Calculated properties

At the transition-state theory on r²SCAN+rVV10 level, the reaction Sb(CH3)3(g) → Sb(CH3)2* + CH3* (dissociative adsorption) at neighbouring atoms of two dimers in one row (bare Si and bare Si) on otherwise H-covered Si(001)-2×1 (2.36 nm² cell) (remark: this method missed its lab check on barriers) shows a log10 of the rate constant in s⁻¹ from the adsorbed state at 400 °C of 3.0, a log10 of the rate constant in s⁻¹ from the adsorbed state at 600 °C of 5.3, a log10 of the rate constant in s⁻¹ from the adsorbed state at 800 °C of 6.7 and a log10 of the rate constant in s⁻¹ from the adsorbed state at 1000 °C of 7.6.
According to transition-state theory on HSE06-D3(BJ)//r²SCAN+rVV10 with a ωB97M-V cluster correction, the etch step (*O)3Si(CH3) + HF(g) + H2O(g) → (*O)3SiF + CH4(g) + H2O(g) (HF replacing CH3, with H2O as the proton's relay) on α-cristobalite SiO2(101) with 4.9 Si-CH3 per nm² (1.63 nm² cell) (remark: r2SCAN+rVV10 missed its lab check on barriers) has a log10 of the rate constant in s⁻¹ for reaction from the adsorbed state at 25 °C of -24.4, a log10 of the rate constant in s⁻¹ for reaction from the adsorbed state at 250 °C of -9.3 and a log10 of the rate constant in s⁻¹ for reaction from the adsorbed state at 600 °C of -1.2.
According to transition-state theory on rev-vdW-DF2//r²SCAN+rVV10, the reaction O-H* + InMe3 → O-InMe2* + CH4 (first ligand exchange) on germanium (100)-(2×1) surface passivated with one OH and one H per dimer, OH groups in a line on one side of the dimer row (surface cell area 1.28 nm²) (remark: r2SCAN+rVV10 missed its lab check on barriers) has a log10 of the rate constant in s⁻¹ from the adsorbed state at 300 °C of 7.5 and a log10 of the rate constant in s⁻¹ from the adsorbed state at 400 °C of 8.4.
At the transition-state theory on rev-vdW-DF2//r²SCAN+rVV10 level, the reaction O-H* + O-SiH3* → (O)2SiH2* + H2 (later ligand exchange; following O-H* + SiH3(NiPr2) → O-SiH3* + HNiPr2; the grafted Si is bonded to one O of the surface) on hydroxylated monoclinic HfO2(001), with 7.6 bridging OH per nm² (1.06 nm² cell) (remark: r2SCAN+rVV10 missed its lab check on barriers; may be largely strain) shows a log₁₀(k/s⁻¹) for barrier crossing at 100 °C of 2.1, a log₁₀(k/s⁻¹) for barrier crossing at 200 °C of 4.2, a log₁₀(k/s⁻¹) for barrier crossing at 300 °C of 5.5 and a log₁₀(k/s⁻¹) for barrier crossing at 400 °C of 6.4.
At the transition-state theory on HSE06-D3(BJ)//r²SCAN+rVV10 with a ωB97M-V cluster correction level, the reaction N-H* + Mg(EtCp)2 → N-Mg(EtCp)* + EtCpH (first ligand exchange) on β-Si3N4(0001) functionalized with 6.0 NH2 and 6.0 NH per square nanometer (1.50 nm² surface cell) (remark: r2SCAN+rVV10 missed its lab check on barriers) shows a log10 of the rate constant (s⁻¹) for reaction from the adsorbed state at 100 °C of -5.4, a log10 of the rate constant (s⁻¹) for reaction from the adsorbed state at 200 °C of -1.6, a log10 of the rate constant (s⁻¹) for reaction from the adsorbed state at 300 °C of 0.9 and a log10 of the rate constant (s⁻¹) for reaction from the adsorbed state at 400 °C of 2.6.
According to transition-state theory on HSE06-D3(BJ)//r²SCAN+rVV10 with a ωB97M-V cluster correction, the reaction Ge2H5* + H* → GeH2* + GeH4(g) (elimination from an adsorbed fragment; the group's GeH3 leaves with the other site's H, and its Ge atom bonds to that site) at the two atoms of one dimer (Ge-Ge2H5 and Ge-H) on silicon (001)-2x1 passivated with hydrogen except at the sites involved (2.36 nm² surface cell) (remark: not checked against measurements; this method's largest rise lies between other states) has a log₁₀(k/s⁻¹) for barrier crossing at 400 °C of -3.1, a log₁₀(k/s⁻¹) for barrier crossing at 600 °C of 1.0, a log₁₀(k/s⁻¹) for barrier crossing at 800 °C of 3.5 and a log₁₀(k/s⁻¹) for barrier crossing at 1000 °C of 5.3.
At the transition-state theory on ωB97M-V//r²SCAN+rVV10 level, the reaction PH3(g) → PH2* + H* (dissociative adsorption; PH2 goes to the Ga atom and H to the N atom) at two top atoms that face each other across a trough (bare Ga and bare N) on clean GaN (10-10) (surface cell area 1.32 nm²) (remark: r2SCAN+rVV10 missed its lab check on barriers) shows a log10 of the rate constant in s⁻¹ from the adsorbed state at 700 °C of 11.3, a log10 of the rate constant in s⁻¹ from the adsorbed state at 900 °C of 11.6 and a log10 of the rate constant in s⁻¹ from the adsorbed state at 1100 °C of 11.8.
At the transition-state theory on HSE06-D3(BJ)//r²SCAN+rVV10 level, the reaction O-H* + O-Ta(NMe2)4* → (O)2Ta(NMe2)3* + HNMe2 (later ligand exchange; following O-H* + Ta(NMe2)5 → O-Ta(NMe2)4* + HNMe2; the grafted Ta is bonded to one O of the surface) on hydroxylated α-Al2O3(0001), with 15.3 bridging OH per nm² (1.37 nm² surface cell) (remark: r2SCAN+rVV10 missed its lab check on barriers; a lower path may exist) shows a log₁₀(k/s⁻¹) for barrier crossing at 100 °C of 5.5, a log₁₀(k/s⁻¹) for barrier crossing at 200 °C of 7.1, a log₁₀(k/s⁻¹) for barrier crossing at 300 °C of 8.2 and a log₁₀(k/s⁻¹) for barrier crossing at 400 °C of 8.9.